2H-WS2 (P63/mmc) with V on 3.12% of the W sites (5.7×10²⁰ cm⁻³), bulk layered crystal, periodic array of neutral dopants, at the undoped r2SCAN+rVV10 lattice, no spin-orbit coupling / HSE06 on r2SCAN+rVV10 geometries (remark: this method missed its lab check) / calculated band gap change of the undoped host at the same hole concentration in a jellium background: -0.045 eV / optical mass of the pristine host at the same hole density with compensating jellium: 0.694 mₑ / unscreened plasma energy of the undoped host at the same hole concentration with a jellium background: 1.07 eV